Task: estimate the scalar-relativistic Hartree-Fock result for a pair of neutral Ne and Sn atoms in vacuum (lowest-lying state found, central collision (b = 0), energy in the centre-of-mass frame) (remark: not checked against measurements).
Answer: internuclear separation at closest approach for E = 1000 eV 0.4988 angstrom and internuclear separation at closest approach for E = 3000 eV 0.3287 angstrom

Task: estimate the scalar-relativistic CCSD(T) result for a pair of neutral As and Mo atoms in vacuum (lowest-lying state found, central collision (b = 0), energy in the centre-of-mass frame) (remark: not checked against measurements; less sure, as one determinant describes the pair poorly).
Answer: internuclear separation at closest approach for E = 100 eV 1.110 angstrom

Q: What does scalar-relativistic Hartree-Fock give for a pair of neutral K and Ru atoms in vacuum (lowest-lying state found, central collision (b = 0), energy in the centre-of-mass frame) (remark: not checked against measurements)?
A: The internuclear separation at closest approach for E = 1000 eV is 0.572 angstrom and the internuclear separation at closest approach for E = 3000 eV is 0.3909 angstrom.

Task: estimate the scalar-relativistic r2SCAN result for a pair of neutral Se and Lu atoms in vacuum (lowest-lying state found, central collision (b = 0), energy in the centre-of-mass frame) (remark: not checked against measurements).
Answer: internuclear separation at closest approach for E = 1 eV 1.824 angstrom, internuclear separation at closest approach for E = 3 eV 1.764 angstrom, internuclear separation at closest approach for E = 10 eV 1.624 angstrom, internuclear separation at closest approach for E = 30 eV 1.416 angstrom, internuclear separation at closest approach for E = 100 eV 1.141 angstrom and internuclear separation at closest approach for E = 300 eV 0.901 angstrom

Q: What does scalar-relativistic PBE0 give for an isolated pair of neutral Se and La atoms (lowest electronic state found, head-on collision, by centre-of-mass energy) (remark: not checked against measurements)?
A: The internuclear separation at closest approach for E = 1000 eV is 0.682 angstrom and the internuclear separation at closest approach for E = 3000 eV is 0.4807 angstrom.

Task: estimate the scalar-relativistic Hartree-Fock result for an isolated pair of neutral C and Sn atoms (lowest electronic state found, head-on collision, by centre-of-mass energy) (remark: not checked against measurements).
Answer: internuclear separation at closest approach for E = 1000 eV 0.4261 angstrom and internuclear separation at closest approach for E = 3000 eV 0.2714 angstrom

Task: estimate the scalar-relativistic r2SCAN result for an isolated pair of neutral Ni and Sb atoms (lowest electronic state found, head-on collision, by centre-of-mass energy) (remark: not checked against measurements).
Answer: internuclear separation at closest approach for E = 1 eV 1.821 angstrom, internuclear separation at closest approach for E = 3 eV 1.728 angstrom, internuclear separation at closest approach for E = 10 eV 1.560 angstrom, internuclear separation at closest approach for E = 30 eV 1.347 angstrom, internuclear separation at closest approach for E = 100 eV 1.095 angstrom and internuclear separation at closest approach for E = 300 eV 0.864 angstrom

Q: What does scalar-relativistic CCSD(T) give for a pair of neutral Pt and Au atoms in vacuum (lowest-lying state found, central collision (b = 0), energy in the centre-of-mass frame) (remark: not checked against measurements; lacks spin-orbit coupling, which matters here)?
A: The internuclear separation at closest approach for E = 1 eV is 1.994 angstrom, the internuclear separation at closest approach for E = 3 eV is 1.910 angstrom, the internuclear separation at closest approach for E = 10 eV is 1.747 angstrom, the internuclear separation at closest approach for E = 30 eV is 1.539 angstrom and the internuclear separation at closest approach for E = 100 eV is 1.277 angstrom.

Task: estimate the scalar-relativistic CCSD(T) result for a pair of neutral O and Ni atoms in vacuum (lowest-lying state found, central collision (b = 0), energy in the centre-of-mass frame) (remark: not checked against measurements).
Answer: internuclear separation at closest approach for E = 1000 eV 0.3828 angstrom and internuclear separation at closest approach for E = 3000 eV 0.2391 angstrom

Task: estimate the scalar-relativistic r2SCAN result for an isolated pair of neutral Li and Br atoms (lowest electronic state found, head-on collision, by centre-of-mass energy) (remark: not checked against measurements).
Answer: internuclear separation at closest approach for E = 1 eV 1.460 angstrom, internuclear separation at closest approach for E = 3 eV 1.387 angstrom, internuclear separation at closest approach for E = 10 eV 1.220 angstrom, internuclear separation at closest approach for E = 30 eV 0.972 angstrom, internuclear separation at closest approach for E = 100 eV 0.681 angstrom and internuclear separation at closest approach for E = 300 eV 0.4769 angstrom

Task: estimate the scalar-relativistic Hartree-Fock result for a pair of neutral He and V atoms in vacuum (lowest-lying state found, central collision (b = 0), energy in the centre-of-mass frame) (remark: not checked against measurements).
Answer: internuclear separation at closest approach for E = 1000 eV 0.2135 angstrom and internuclear separation at closest approach for E = 3000 eV 0.1108 angstrom

Q: What does scalar-relativistic LDA give for a pair of neutral Ag and Hg atoms in vacuum (lowest-lying state found, central collision (b = 0), energy in the centre-of-mass frame) (remark: not checked against measurements)?
A: The internuclear separation at closest approach for E = 1000 eV is 0.753 angstrom and the internuclear separation at closest approach for E = 3000 eV is 0.554 angstrom.